Simulation summary

crystal  symmetry  system  functional  result  experimental value
Mn5Ge2Si  Cmcm  -  r²SCAN  magnetic moment 1.8 μB per atom  -
TiCrGeC  P63mc  -  r²SCAN  magnetic moment 0.0 μB per atom  -
Ti₃Pd₄Sb₄  P4̄3m  -  PBE  magnetic moment 0.0 μB per atom  -
KCdP  P63/mmc  -  HSEsol  magnetic moment 0.0 μB per atom  -
P₂O₅  Fdd2  -  r²SCAN  formation energy -2.1 eV per atom  formation enthalpy -3096 kJ/mol for P4O10 (orthorhombic, 298 K)
BiAu3S3  R3c  -  r²SCAN  volume 23 Å³ per atom  -
ScAuGe  P6₃mc  -  r²SCAN  shear modulus 51 GPa; Young's modulus 132 GPa  -
Cs3Zr2F11  I4/mmm  -  r²SCAN  density 3.67 g/cm³; cohesive energy 5.17 eV/atom  -
Al₂Si₂O₇  P1̄  -  r²SCAN  computed band gap 5.9 eV  -
FeV₂Se₄  Cmmm  -  r²SCAN  density 5.56 g/cm³; energy above competing phases 150 meV/atom; cohesive energy 4.13 eV/atom; states at Fermi level 0.42 per eV per atom  -
WRe₂Ni  Cmcm  -  r²SCAN  shear modulus 134 GPa; Young's modulus 354 GPa  -
Zr₄C₃N  Pm3̄m  -  r²SCAN  magnetic moment 0.0 μB per atom  -
MnSbO4  I41md  -  r²SCAN+U  spin polarisation of a current along its best direction 0.0 %; largest altermagnetic splitting 0.00 eV; mean altermagnetic splitting 0.000 eV; lead of the best altermagnetic order over the best other -49.5 meV per magnetic atom  -
PtI₃Cl  P1̄  -  HSE06  computed least direct gap 1.27 eV  -
Y5Sn3  P63/mcm  -  r²SCAN  bulk modulus 66 GPa  -
TaRe2  I4/mmm  -  PBE  formation energy -0.1 eV per atom  -
K2NaInAs2  Ibam  -  r²SCAN+rVV10  magnetic moment 0.0 μB per atom  -
NbAs  I4₁md  -  PBE  shear modulus 91 GPa; Young's modulus 229 GPa  -
ZnMn2Te4  I-4  -  r²SCAN  formation energy -0.4 eV per atom  -
V₂OF₃  Amm2  -  r²SCAN+U  formation energy -2.9 eV per atom  -
Ga₂ZrBr₆  P3̄  -  r²SCAN+rVV10  density 4.21 g/cm³; cohesive energy 3.44 eV/atom  -
CeRu₃Si₂  P6/mmm  no spin  r²SCAN  formation energy -0.7 eV per atom  -
Cs₂TeS₃  Cc  -  HSEsol  volume 39 Å³ per atom  -
Tl2PbGeTe4  I-42m  -  r²SCAN+rVV10  volume 33 Å³ per atom  -
Tl₅Lu₃Y₂O₁₀  C2/m  -  HSE06+D3  volume 16 Å³ per atom  -
Tl2HgO2  C2/m  -  r²SCAN+rVV10  density 9.90 g/cm³; energy above competing phases -9 meV/atom; cohesive energy 2.85 eV/atom  -
CuMoO₄  P1̄  -  r²SCAN  formation energy -1.6 eV per atom  -
Lu2O2Se  I4/mmm  -  HSE06  computed least direct gap 3.26 eV  -
NaSbSe₂  C2/c  -  HSEsol  formation energy -0.7 eV per atom  -
Hf₄N₃  R3̄m  -  r²SCAN  density 13.55 g/cm³; cohesive energy 7.38 eV/atom; states at Fermi level 0.29 per eV per atom  -
InNbO4  P2/c  -  HSE06  computed least direct gap 5.02 eV; density 6.26 g/cm³; energy above competing phases -44 meV/atom  -
ScAsO₄  Cmcm  -  r²SCAN  computed band gap 4.5 eV  -